Compound  System  Method  Remark  Result
hydroxylated (1̄11) face of monoclinic-phase HfO₂ bearing 2.3 terminal and 2.3 bridging OH groups per square nanometer  Cl atom (in Cl2OV; bonded to V, and to Hf of the surface) of the adsorbed product of the step O-H* + VOCl3 → O-VOCl2* + HCl, θ = 0.76 nm⁻²  r2SCAN ΔSCF on r2SCAN+rVV10 geometries  its lab check passed, but had no case like this; the product may have lower forms  core-level Cl 2p3/2 binding energy (from the vacuum level of the adsorbate-free surface, calibrated to one measured line) 203.82 eV
OH⁻-mediated Si–N bond breaking in the Si(OH)₃-NHSiH₃ cluster model of silicon nitride in water  with 6 extra explicit water molecules and 1 M etchant, via an associative route  r2SCAN-D4/SMD//B3LYP-D4  this method missed its lab check; the change with temperature is unreliable; ωB97M-V's Si-N barriers are far below those from measured etch rates  log10 of the Eyring rate per bond in s⁻¹ (80 °C, 1 mol/L of etchant) 3.4
an O vacancy near the interface of amorphous Al2O3 on monolayer WSe2  1.7 Å into the amorphous Al2O3 from interface 1  HISS  one site in one model; one charge is only metastable; the same calculation in HSE06 missed its lab check  transition level above valence band of monolayer WSe2 (+1/0) -0.06 eV
SiH₃I on the Co/Si-terminated (110) surface of CoSi₂  -  rev-vdW-DF2  -  Si-I bond length within the adsorbate 2.89 Å
surface reaction CHC* → C2* + H* on aluminum-terminated D023-ZrAl₃(110)  -  rev-vdW-DF2  -  C-H distance in the transition state (breaking bond) 1.86 Å; magnitude of the transition state's imaginary frequency (rigid slab) 725 cm-1; net Bader charge on the adsorbate in the transition state -2.78 e; zero-point correction to the forward barrier -0.14 eV
HfF₄(100)  reaction Hf(en)* + 4 F* → Hf vacancy + HfF4(en)(g) (en = ethylenediamine) at a top Hf atom (originally bonded to 6 F), 1.52 nm² surface cell  r2SCAN+rVV10  not checked against measurements  desorption energy of the etch product 4.61 eV
gaseous ZrO(OH)2  name: dihydroxooxozirconium  G0W0@ωB97X-D3(BJ)//ωB97X-D3(BJ)  not checked against measurements  binding energy of occupied level 1 (counted from the highest, with levels of like energy grouped) 10.6 eV; binding energy of occupied level 2 (counted from the highest, with levels of like energy grouped) 10.9 eV; binding energy of occupied level 3 (counted from the highest, with levels of like energy grouped) 11.5 eV; binding energy of occupied level 4 (counted from the highest, with levels of like energy grouped) 12.1 eV; binding energy of occupied level 5 (counted from the highest, with levels of like energy grouped) 12.7 eV; binding energy of occupied level 6 (counted from the highest, with levels of like energy grouped) 16.5 eV
(0001)-oriented SiC (4H polytype) with one hydrogen atom bonded to each uppermost silicon atom  band of the symmetric N-C stretch of CH3 bonded to N (mixed with the rock of CH3 bonded to N; 3 modes per cell) at the reacting site after the step Si-H* + Hf(NMe2)4 → Si-Hf(NMe2)3* + HNMe2, cell area 1.0 nm²  r2SCAN+rVV10  not checked against measurements; the product may have lower forms  infrared intensity (per cell, field normal to the surface) 14 km/mol